Formula  Space group  Case  Functional  Remark  Result
SrBa₂Si₆N₂O₁₂  P3  at 12 GPa  r2SCAN  -  length of lattice vector a 7.279 angstrom; lattice constant c 5.974 angstrom; D_calc 4.548 g/cm³; ⟨dNN⟩ 1.739 angstrom; minimum distance from Si to its nearest neighbors 1.568 angstrom; longest Si–X distance (X = first-shell neighbor) 1.708 angstrom
ordered Y₃Ga₀.₅Al₀.₅N₄  C2/m  -  r2SCAN  -  harmonic mean of the directional hole effective masses 0.476 m_e
CsCl-type KCl  -  -  PBEsol  doubtful: it includes the strain energy of another functional's geometry  total energy with respect to the NaCl-type structure 65.82 meV/atom
ScInO₃  C2/m  at 2.5 GPa  PBEsol  -  longest O–X distance (X = first-shell neighbor) 2.418 angstrom; ΔV/V0 -1.565 %